| compound | symmetry | method | lowest photon energy with direct absorption coefficient α_dir ≥ 1 μm⁻¹ [eV] | calculated excess of the optical onset over the energy gap [eV] | lowest photon energy with direct absorption coefficient α_dir ≥ 10 μm⁻¹ [eV] | optical absorption coefficient for vertical transitions at a wavelength of 589 nm [per μm] | ideal PCE at 0.5 μm absorber thickness (direct transitions only) [%] |
|---|---|---|---|---|---|---|---|
| C15H20BrNO3 | #4 | r2SCAN+rVV10 shifted to the HSE06 gap | 4.64 | 0.03 | 4.77 | 0.00 | 0.0 |
| Ba2NpO5Rb | #71 | r2SCAN shifted to the HSE06 gap | 3.60 | 0.58 | 5.38 | 0.00 | 1.0 |
| F7O5V4 | #1 | r2SCAN+U shifted to the HSE06 gap | 2.99 | 0.08 | 3.34 | 0.00 | 4.2 |
| Sr2LaGaO5 | Fmmm | r2SCAN shifted to the HSE06 gap | 5.30 | 0.31 | 6.19 | 0.00 | 0.0 |